Simulation summary

Crystal  Case  Theory  Remark  Binding energy (positive if bound) relative to interstitial H 5.0 Å into the Al0.25Ga0.75N (Fermi level at the VBM of GaN) [eV]
Ga vacancy-H complex in the near-interface region of coherent Al$_{0.25}$Ga$_{0.75}$N on (0001) GaN  4.2 Å into the Al0.25Ga0.75N from interface 1, the Ga face, (0001), of GaN against Al0.25Ga0.75N  DFT-HSE06  one site in one model; the defect moves or rebonds away from this site; not checked against measurements  1.68